| Compound | System | Functional | Remark | Energy of the reversed state relative to the start, with the dopants left in place [meV per formula unit] | Spontaneous polarization (half the charge switched along c) [μC/cm²] |
|---|---|---|---|---|---|
| vacancy-compensated, anion-doped Pca2₁ ZrO2 with N on 3.12% of anion sites and 1.56% of O sites empty | (111)-oriented film under +2% in-plane biaxial strain, Zr32O61N2 cell, homogeneous switching through the tetragonal structure | LDA | not checked against measurements; the tetragonal structure is distorted | 6.6 | 46.1 |